DFT results

Task: estimate the dielectric-dependent hybrid r²SCAN result for cadmium(II) sulfide (CdS) (space group P63mc).
Answer: calculated fundamental gap including SOC 2.74 eV
Measurements on CdS (wurtzite, zincblende) find a band gap of 2.42 eV (300 K, direct).